Computed values

With r²SCAN, we obtain for MnBi11F36(10-1) (C2, monoclinic) (remark: perhaps lowered by a distortion) a surface energy σ of 0.5 J m-2.